Formula  Case  Method  Remark  E − E_Pca2_1 [meV per formula unit]
non-polar orthorhombic (Pbcn) HfO2 with La on 12.5% of the cation sites and compensating vacancies on 3.12% of the O sites, with the dopants filling adjacent cation planes in turn, normal to the polar phase's c axis  stress-free, Hf28La4O62 cell  GGA-PBEsol  not checked against measurements; the polar phase is strongly distorted  76.1